MgCoFe4O8 (R3m); r²SCAN+U; one-dimensional rms displacement of Mg atoms at 0 K 0.048 Å; one-dimensional rms displacement of Co atoms at 0 K 0.040 Å; one-dimensional rms displacement of Fe atoms at 0 K 0.039 Å; one-dimensional rms displacement of O atoms at 0 K 0.052 Å
ordered SrBr1.6Cl0.4 (P4/n); r²SCAN+rVV10; one-dimensional rms displacement of Sr atoms at 0 K 0.047 Å; one-dimensional rms displacement of Br atoms at 0 K 0.051 Å; one-dimensional rms displacement of Cl atoms at 0 K 0.057 Å
GdY7O12 (I2_12_12_1); r2SCAN meta-GGA; one-dimensional rms displacement of Gd atoms at 0 K 0.030 Å; one-dimensional rms displacement of Y atoms at 0 K 0.034 Å; one-dimensional rms displacement of O atoms at 0 K 0.055 Å
Sr2Mg17 (P6_3/mmc); r2SCAN meta-GGA; one-dimensional rms displacement of Sr atoms at 0 K 0.049 Å; one-dimensional rms displacement of Mg atoms at 0 K 0.067 Å
MgPdO3 (R3c); r2SCAN meta-GGA; one-dimensional rms displacement of Mg atoms at 0 K 0.048 Å; one-dimensional rms displacement of Pd atoms at 0 K 0.028 Å; one-dimensional rms displacement of O atoms at 0 K 0.051 Å
K2PtS2 (Immm); r2SCAN meta-GGA; one-dimensional rms displacement of K atoms at 0 K 0.063 Å; one-dimensional rms displacement of Pt atoms at 0 K 0.033 Å; one-dimensional rms displacement of S atoms at 0 K 0.053 Å
SrMg3Si2 (C2/m); r2SCAN meta-GGA; one-dimensional rms displacement of Sr atoms at 0 K 0.046 Å; one-dimensional rms displacement of Mg atoms at 0 K 0.061 Å; one-dimensional rms displacement of Si atoms at 0 K 0.056 Å
HgP2 (Pna21); r2SCAN meta-GGA; one-dimensional rms displacement of Hg atoms at 0 K 0.041 Å; one-dimensional rms displacement of P atoms at 0 K 0.049 Å